WC gives ordered LaZnSi0.5Ge0.5 in C222_1 (remark: doubtful: it includes the strain energy of another functional's geometry) an energy of mixing from LaZnSi and LaZnGe in the I-4m2 structure of 1.229 meV/atom.